Relaxed structures from a DFT study of SiH2I2 adsorbed on Si-terminated C54-TiSi2(111) precovered with 3.7 N(CH3)2 per nm²

They can include metastable forms and reference structures, such as a clean host or a free molecule. Learned potentials proposed many of the starting structures, and made any amorphous part.

A slab (C10H32I2N5Si49Ti24), relaxed in rev-vdW-DF2 with the first 30 atoms held:
122
Lattice="11.8869 0 0 -3.2621 11.4608 0 0 0 25" pbc="T T F"
Si 0.07 2.651 6
Si 6.014 2.651 6
Si 2.945 6.471 6
Si 8.889 6.471 6
Si -0.123 10.292 6
Si 5.82 10.292 6
Si 3.042 1.896 6.934
Si 8.986 1.896 6.934
Si -0.026 5.716 6.934
Si 5.917 5.716 6.934
Si 2.849 9.536 6.934
Si 8.792 9.536 6.934
Ti 5.072 0.384 7.256
Ti 11.016 0.384 7.256
Ti 2.004 4.204 7.256
Ti 7.947 4.204 7.256
Ti -1.065 8.024 7.256
Ti 4.879 8.024 7.256
Ti -0.968 3.448 8.19
Ti 4.975 3.448 8.19
Ti 1.907 7.269 8.19
Ti 7.85 7.269 8.19
Ti -1.162 11.089 8.19
Ti 4.782 11.089 8.19
Si 1.062 1.936 8.512
Si 7.005 1.936 8.512
Si 3.937 5.757 8.512
Si 9.88 5.757 8.512
Si 0.868 9.577 8.512
Si 6.812 9.577 8.512
Si 3.999 1.212 9.45
Si 6.857 5.024 9.444
Si 3.797 8.838 9.445
Si 9.929 1.2 9.453
Si 0.915 5.014 9.453
Si -2.15 8.85 9.454
Si 2.923 3.456 9.739
Si 8.867 3.456 9.72
Si -0.142 7.266 9.704
Si 5.797 7.279 9.739
Si 2.735 11.093 9.712
Si 8.663 11.099 9.736
Si -0.222 10.342 10.543
Si -0.05 2.726 10.572
Si 5.906 2.701 10.584
Si 2.839 6.543 10.561
Si 8.765 6.51 10.572
Si 5.7 10.365 10.566
Ti 1.994 1.176 11.127
Ti 7.937 1.198 11.134
Ti 4.866 5 11.116
Ti 1.804 8.826 11.094
Ti 7.73 8.805 11.114
Ti -1.078 5.031 11.15
Ti 4.988 0.415 11.877
Ti 7.821 4.196 11.894
Ti -1.161 8.029 11.87
Ti 10.91 0.389 12.005
Ti 1.917 4.192 12.005
Ti 4.773 8.024 12
Si -2.254 10.316 12.149
Si 3.992 2.698 12.191
Si 9.873 2.759 12.233
Si 6.84 6.509 12.199
Si 0.877 6.565 12.189
Si 3.739 10.395 12.212
Si 0.312 2.371 12.923
Si 3.193 6.171 12.908
Si 6.063 9.998 12.913
Si 0.062 10.212 12.907
Si 9.114 6.346 13.117
Si 6.264 2.509 13.18
N 1.157 3.44 14.118
N 3.957 7.297 14.102
N 6.907 11.053 14.117
H 2.324 8.648 14.208
H 8.571 0.974 14.324
H -0.432 4.836 14.306
H 2.616 1.931 14.473
H 5.463 5.861 14.523
H 8.376 9.547 14.456
H -0.685 7.443 14.671
C 9.363 0.517 14.93
H 4.739 0.789 14.856
N 6.285 2.213 14.909
C 0.356 4.381 14.918
N 9.315 6.517 14.861
C 3.096 8.217 14.858
C 2.137 2.769 14.997
C 4.923 6.675 15.027
C 7.889 10.376 14.989
H 7.929 3.472 15.238
H 10.008 1.318 15.331
H 2.922 3.485 15.299
H 1.009 5.181 15.31
H 3.703 9.04 15.276
H 8.668 11.093 15.305
H 7.481 5.65 15.375
C -1.465 7.257 15.43
H 5.653 7.43 15.363
C 5.44 1.246 15.574
H 2.607 7.683 15.698
C 7.187 2.898 15.812
H -0.116 3.861 15.775
H -1.789 8.241 15.831
H 5.636 11.442 15.781
H 1.639 2.38 15.905
C 8.319 6.171 15.851
H 4.403 6.263 15.914
H 0.966 9.912 15.9
H 7.39 9.975 15.892
H 6.046 0.433 16.023
H -1.007 6.693 16.267
H 4.852 1.712 16.392
H 7.927 7.074 16.363
H 7.728 2.179 16.457
H 6.645 3.595 16.484
H 8.744 5.508 16.632
Si 0.712 9.649 17.343
H 0.285 8.251 17.605
I -1.096 11.148 18.064
I 2.777 10.01 18.631

A slab (C10H32I2N5Si49Ti24), relaxed in rev-vdW-DF2 with the first 30 atoms held:
122
Lattice="11.8869 0 0 -3.2621 11.4608 0 0 0 25" pbc="T T F"
Si 0.07 2.651 6
Si 6.014 2.651 6
Si 2.945 6.471 6
Si 8.889 6.471 6
Si -0.123 10.292 6
Si 5.82 10.292 6
Si 3.042 1.896 6.934
Si 8.986 1.896 6.934
Si -0.026 5.716 6.934
Si 5.917 5.716 6.934
Si 2.849 9.536 6.934
Si 8.792 9.536 6.934
Ti 5.072 0.384 7.256
Ti 11.016 0.384 7.256
Ti 2.004 4.204 7.256
Ti 7.947 4.204 7.256
Ti -1.065 8.024 7.256
Ti 4.879 8.024 7.256
Ti -0.968 3.448 8.19
Ti 4.975 3.448 8.19
Ti 1.907 7.269 8.19
Ti 7.85 7.269 8.19
Ti -1.162 11.089 8.19
Ti 4.782 11.089 8.19
Si 1.062 1.936 8.512
Si 7.005 1.936 8.512
Si 3.937 5.757 8.512
Si 9.88 5.757 8.512
Si 0.868 9.577 8.512
Si 6.812 9.577 8.512
Si 3.999 1.212 9.45
Si 6.858 5.024 9.445
Si 3.795 8.838 9.445
Si 9.929 1.201 9.453
Si 0.915 5.014 9.453
Si -2.15 8.85 9.455
Si 2.924 3.456 9.741
Si 8.866 3.457 9.722
Si -0.142 7.265 9.704
Si 5.797 7.278 9.739
Si 2.734 11.094 9.71
Si 8.663 11.098 9.735
Si -0.224 10.342 10.542
Si -0.05 2.726 10.571
Si 5.905 2.701 10.586
Si 2.839 6.543 10.561
Si 8.767 6.511 10.576
Si 5.698 10.364 10.557
Ti 1.994 1.177 11.128
Ti 7.937 1.196 11.135
Ti 4.866 5.001 11.116
Ti 1.802 8.825 11.094
Ti 7.728 8.806 11.111
Ti -1.077 5.031 11.152
Ti 4.985 0.416 11.875
Ti 7.819 4.196 11.898
Ti -1.16 8.03 11.87
Ti 10.911 0.391 12.001
Ti 1.92 4.191 12.007
Ti 4.772 8.024 11.997
Si -2.255 10.316 12.148
Si 3.996 2.7 12.197
Si 9.872 2.759 12.232
Si 6.845 6.512 12.2
Si 0.878 6.564 12.189
Si 3.729 10.393 12.208
Si 0.31 2.375 12.923
Si 3.193 6.174 12.909
Si 6.045 10.011 12.899
Si 0.061 10.216 12.906
Si 9.121 6.346 13.127
Si 6.277 2.485 13.181
N 1.157 3.437 14.125
N 3.962 7.3 14.099
N 6.902 11.051 14.103
H 2.326 8.655 14.226
H 8.592 0.998 14.328
H -0.427 4.839 14.312
H 8.347 9.518 14.424
H 2.618 1.929 14.475
H 5.471 5.863 14.511
H -0.665 7.468 14.66
C 9.377 0.521 14.927
H 4.855 0.678 14.877
N 6.336 2.173 14.91
C 0.358 4.379 14.926
N 9.337 6.536 14.867
C 3.099 8.213 14.867
C 2.131 2.76 15.004
C 4.931 6.675 15.019
C 7.863 10.342 14.968
H 7.924 3.506 15.217
H 10.039 1.305 15.335
H 2.912 3.475 15.322
H 1.012 5.177 15.32
H 3.708 9.031 15.292
H 8.643 11.046 15.306
H 7.503 5.677 15.401
C -1.444 7.295 15.422
H 5.662 7.43 15.355
C 5.534 1.179 15.588
H 2.608 7.672 15.698
C 7.208 2.909 15.802
H -0.119 3.86 15.78
H -1.775 8.286 15.798
H 5.643 11.446 15.774
H 1.623 2.366 15.906
C 8.345 6.2 15.867
H 4.414 6.259 15.906
H 7.351 9.931 15.859
H -0.903 10.835 15.958
H 6.168 0.397 16.054
H -0.983 6.757 16.274
H 4.926 1.637 16.396
H 7.959 7.109 16.373
H 7.782 2.223 16.455
H 6.639 3.592 16.465
H 8.774 5.544 16.651
Si -0.646 10.975 17.419
H 3.014 0.895 17.795
I 1.18 9.454 18.029
I -2.692 10.434 18.672

A slab (C10H32I2N5Si49Ti24), relaxed in rev-vdW-DF2 with the first 30 atoms held:
122
Lattice="11.8869 0 0 -3.2621 11.4608 0 0 0 25" pbc="T T F"
Si 0.07 2.651 6
Si 6.014 2.651 6
Si 2.945 6.471 6
Si 8.889 6.471 6
Si -0.123 10.292 6
Si 5.82 10.292 6
Si 3.042 1.896 6.934
Si 8.986 1.896 6.934
Si -0.026 5.716 6.934
Si 5.917 5.716 6.934
Si 2.849 9.536 6.934
Si 8.792 9.536 6.934
Ti 5.072 0.384 7.256
Ti 11.016 0.384 7.256
Ti 2.004 4.204 7.256
Ti 7.947 4.204 7.256
Ti -1.065 8.024 7.256
Ti 4.879 8.024 7.256
Ti -0.968 3.448 8.19
Ti 4.975 3.448 8.19
Ti 1.907 7.269 8.19
Ti 7.85 7.269 8.19
Ti -1.162 11.089 8.19
Ti 4.782 11.089 8.19
Si 1.062 1.936 8.512
Si 7.005 1.936 8.512
Si 3.937 5.757 8.512
Si 9.88 5.757 8.512
Si 0.868 9.577 8.512
Si 6.812 9.577 8.512
Si 3.978 1.189 9.449
Si 9.97 1.211 9.435
Si 0.91 5.043 9.428
Si 6.857 5.017 9.431
Si -2.144 8.835 9.447
Si 3.786 8.851 9.448
Si 2.878 3.487 9.643
Si 8.867 3.451 9.744
Si -0.148 7.276 9.723
Si 5.792 7.279 9.731
Si 2.723 11.124 9.72
Si 8.673 11.071 9.703
Si -0.271 10.309 10.547
Si -0.023 2.701 10.564
Si 8.807 6.543 10.57
Si 2.855 6.568 10.627
Si 5.728 10.287 10.561
Si 6.054 2.72 10.885
Ti 1.945 1.131 11.109
Ti 8.021 1.12 11.141
Ti -1.061 5.001 11.105
Ti 4.877 5.011 11.067
Ti 1.756 8.841 11.066
Ti 7.733 8.801 11.087
Si 3.856 2.687 11.81
Ti 10.946 0.405 11.863
Ti 1.846 4.173 11.871
Ti 4.938 0.368 11.979
Ti 7.929 4.197 12.037
Ti -1.15 8.034 11.96
Ti 4.766 8.024 11.977
Si 9.999 2.692 12.14
Si 6.855 6.527 12.146
Si 3.711 10.327 12.079
Si 0.925 6.538 12.155
Si -2.296 10.323 12.206
Si 9.222 6.164 12.915
Si 0.018 10.21 12.91
Si 6.042 10.247 12.937
Si 3.338 5.95 12.966
Si 6.958 1.91 13.21
Si 0.398 2.423 13.177
N 3.89 7.34 14.036
N 5.54 1.152 14.094
N -1.93 7.307 14.111
H 2.037 8.392 14.07
H 4.191 2.818 14.242
N 7.555 3.332 14.184
H 8.258 8.572 14.223
H 5.746 4.413 14.394
H -0.338 5.955 14.529
H 5.792 6.545 14.532
H 9.361 2.253 14.573
H 3.612 11.044 14.655
H 3.553 1.262 14.819
C 4.456 1.895 14.776
C 2.832 8.07 14.756
H 11.227 0.47 14.945
N 0.504 2.217 14.915
C 9.068 8.201 14.866
C 8.721 3.012 15.042
C 6.641 4.165 14.978
C -0.924 6.738 15.03
C 4.965 7.077 15.008
C 6.009 0.129 15.057
H 1.671 3.945 15.165
H 9.326 3.922 15.206
H 3.273 8.957 15.235
H -2.248 9.064 15.249
H 7.158 5.101 15.251
H 1.93 10.873 15.251
H -0.237 7.536 15.363
H 5.352 8.046 15.369
H 2.388 7.433 15.546
C -0.081 1.105 15.635
H 8.627 7.662 15.73
H 4.752 2.16 15.807
C 1.205 3.153 15.773
H 6.345 3.658 15.914
H -1.415 6.303 15.923
H 4.595 6.496 15.878
H 6.305 0.601 16.013
H 8.38 2.623 16.021
H 0.701 0.475 16.107
H 7.091 9.961 16.068
H 11.13 1.455 16.444
H 1.999 2.649 16.359
H 0.514 3.63 16.498
Si 6.888 9.64 17.506
H 6.38 8.258 17.708
I 5.196 11.193 18.384
I 9.017 9.828 18.715

A slab (C10H32I2N5Si49Ti24), relaxed in rev-vdW-DF2 with the first 30 atoms held:
122
Lattice="11.8869 0 0 -3.2621 11.4608 0 0 0 25" pbc="T T F"
Si 0.07 2.651 6
Si 6.014 2.651 6
Si 2.945 6.471 6
Si 8.889 6.471 6
Si -0.123 10.292 6
Si 5.82 10.292 6
Si 3.042 1.896 6.934
Si 8.986 1.896 6.934
Si -0.026 5.716 6.934
Si 5.917 5.716 6.934
Si 2.849 9.536 6.934
Si 8.792 9.536 6.934
Ti 5.072 0.384 7.256
Ti 11.016 0.384 7.256
Ti 2.004 4.204 7.256
Ti 7.947 4.204 7.256
Ti -1.065 8.024 7.256
Ti 4.879 8.024 7.256
Ti -0.968 3.448 8.19
Ti 4.975 3.448 8.19
Ti 1.907 7.269 8.19
Ti 7.85 7.269 8.19
Ti -1.162 11.089 8.19
Ti 4.782 11.089 8.19
Si 1.062 1.936 8.512
Si 7.005 1.936 8.512
Si 3.937 5.757 8.512
Si 9.88 5.757 8.512
Si 0.868 9.577 8.512
Si 6.812 9.577 8.512
Si 3.976 1.198 9.447
Si 9.941 1.2 9.447
Si 0.911 5.021 9.432
Si 6.868 5.025 9.435
Si -2.151 8.838 9.446
Si 3.794 8.85 9.453
Si 2.913 3.464 9.694
Si 8.865 3.453 9.737
Si -0.149 7.277 9.734
Si 5.793 7.28 9.732
Si 2.717 11.095 9.722
Si 8.679 11.089 9.715
Si -0.043 2.685 10.577
Si 5.912 2.71 10.553
Si 2.867 6.549 10.613
Si 8.804 6.551 10.572
Si 5.714 10.305 10.56
Si -0.253 10.371 10.582
Ti 1.975 1.199 11.11
Ti 7.938 1.151 11.098
Ti -1.068 4.979 11.11
Ti 4.894 5.009 11.092
Ti 1.769 8.829 11.091
Ti 7.737 8.817 11.111
Ti 10.947 0.413 11.886
Ti 1.867 4.15 11.882
Ti 4.94 0.399 11.967
Ti 7.862 4.173 12.014
Ti -1.135 8.014 12.02
Ti 4.753 8.028 11.975
Si 0.929 6.495 12.131
Si 3.682 10.329 12.139
Si 3.957 2.74 12.15
Si 9.912 2.679 12.152
Si 6.848 6.545 12.154
Si -2.198 10.371 12.201
Si 6.295 2.309 12.895
Si 9.179 6.131 12.918
Si 0.181 9.987 12.939
Si 6.009 10.265 12.934
Si 3.339 5.965 12.96
Si 0.258 2.596 13.202
H 2.171 0.803 14.095
N 7.169 3.279 14.142
N -1.917 7.247 14.111
N 3.901 7.283 14.097
N 0.804 11.291 14.062
H 2.001 8.226 14.233
H 8.332 8.589 14.247
H 8.657 1.773 14.369
H 5.532 4.565 14.452
H -0.368 5.837 14.494
H 5.881 6.633 14.515
H 2.721 10.53 14.581
C 3.046 0.65 14.738
C 8.186 2.578 14.949
C 2.821 7.901 14.885
C 9.114 8.158 14.886
H 10.809 0.834 14.996
H 3.471 1.638 14.986
N 0.221 2.483 14.955
C 6.359 4.126 15.022
C -0.94 6.614 15.02
C 5.03 7.094 15.021
C 1.875 11.045 15.043
H 1.546 4.095 15.191
H 8.972 3.29 15.26
H -2.165 8.982 15.3
H 5.501 0.558 15.416
H 6.983 4.933 15.445
H -0.238 7.378 15.397
H 5.35 8.091 15.373
H 3.224 8.764 15.432
H 2.423 7.182 15.628
H 2.717 0.157 15.674
C 11.417 1.442 15.686
H 8.638 7.614 15.727
C 0.999 3.363 15.806
H 7.724 2.137 15.852
H 5.939 3.535 15.86
H -1.457 6.153 15.885
H 4.739 6.487 15.903
H 7.175 10.003 15.929
H 1.503 10.459 15.908
H 0.245 0.767 16.197
H 1.736 2.799 16.412
H 10.751 1.865 16.466
H 0.347 3.915 16.514
Si 6.835 9.654 17.334
H 6.593 8.2 17.525
I 4.753 10.837 17.894
I 8.699 10.27 18.811
